| crystal | symmetry | system | expt. | functional | remark | result |
|---|---|---|---|---|---|---|
| BaSr2Sb2 | P-3m1 | - | - | DFT-PBEsol | doubtful | one-third of the trace of the high-frequency dielectric tensor 9.886; directionally averaged long-wavelength refractive index 3.144 |
| rock-salt lead(II) telluride | Fm-3m | uniaxial [111] strain of +3.6%, laterally clamped | unstrained PbTe (Fm-3m): refractive index 5.7 (infrared); unstrained PbTe (cubic, Fm-3m): electronic permittivity 33.4 (300 K) | DFT (r2SCAN) | doubtful | one-third of the trace of the high-frequency dielectric tensor 21.67; directionally averaged long-wavelength refractive index 4.655 |
| monoclinic Be4Si3CN8 | C2 | uniaxial strain ε = -3.6% along [001] | - | EV93 | - | one-third of the trace of the high-frequency dielectric tensor 4.432; directionally averaged long-wavelength refractive index 2.105 |
| hexagonal BaBr2 | P-62m | - | BaBr2 (Pnma): refractive index 1.793 (at 589 nm) | r2SCAN+D3(BJ)-ATM | - | one-third of the trace of the high-frequency dielectric tensor 3.489; directionally averaged long-wavelength refractive index 1.868; ne − no -0.025 |
| triclinic Ga2ZnSeSTe2 | P1 | - | - | DFT-PBEsol | doubtful | one-third of the trace of the high-frequency dielectric tensor 9.188; directionally averaged long-wavelength refractive index 3.031 |
| triclinic BiSb5O8S | P1 | - | - | DFT-PBEsol | - | one-third of the trace of the high-frequency dielectric tensor 7.229; directionally averaged long-wavelength refractive index 2.689 |
| rhombohedral ZnRb4Sb2 | R-3m | - | - | DFT-PBEsol | doubtful | one-third of the trace of the high-frequency dielectric tensor 5.254; directionally averaged long-wavelength refractive index 2.292 |
| triclinic Al2Zn3CdAg2S8 | P1 | - | - | DFT-PBEsol | - | one-third of the trace of the high-frequency dielectric tensor 6.114; directionally averaged long-wavelength refractive index 2.473 |
| cubic gallium orthoniobate (GaNbO4) | F-43m | uniaxial strain ε = +0.75% along [110] | - | DFT (r2SCAN) | - | one-third of the trace of the high-frequency dielectric tensor 2.351; directionally averaged long-wavelength refractive index 1.533 |
| triclinic InNa3I3Cl3 | P1 | - | - | DFT (r2SCAN) | - | one-third of the trace of the high-frequency dielectric tensor 3.318; directionally averaged long-wavelength refractive index 1.821 |
| tetragonal Rb2LiTeF | P4/mmm | - | - | DFT-PBEsol | doubtful | one-third of the trace of the high-frequency dielectric tensor 4.439; directionally averaged long-wavelength refractive index 2.107 |
| tetragonal AlGaInBAs4 | I-4 | - | - | SOGGA | doubtful | one-third of the trace of the high-frequency dielectric tensor 13.28; directionally averaged long-wavelength refractive index 3.644 |